Sn4Pt2Rh (space group R-3m) was studied in DFT (r2SCAN), where its DOS near E_F (about ±0.2 eV) equals 0.331 states/eV per atom.
Within r2SCAN+SOC, the Ga2InLa4(10-11) surface (space group R-3m) (d_slab = 8.9 Å) is found to have a DOS near E_F (about ±0.2 eV) of 0.728 states/eV per atom.
Within DFT (r2SCAN), the Mo3N2(10-11) surface (space group R-3m) (d_slab = 9.8 Å) is found to have a DOS near E_F (about ±0.2 eV) of 0.568 states/eV per atom.
The (100) surface of CaIr2In7 (space group I4/mmm) (9.1 Å film) was studied in hybrid DFT (HSE06), where its DOS near E_F (about ±0.2 eV) equals 0.458 states/eV per atom.